Computed values

The fluorine-nitrogen pair (F_C–N_C) in 4H-silicon carbide (space group P6_3mc, no. 186) (4H polytype, charge +1, spin 1/2, on the hexagonal site of C and the quasi-cubic site of C, about C1 symmetry, nucleus: C with 4 Si at 1.88 to 1.91 Å, 4.87 Å from the atom with the most spin) was studied in r²SCAN on HSE06 geometries (remark: this charge is never the stable one; in a test radical the isotropic part was over 25% off the all-electron value), where its ¹³C Fermi contact term a equals 29.9 MHz and its anisotropic ¹³C HFC A_aniso (A∥ = A_iso + 2A_aniso) equals 3.53 MHz.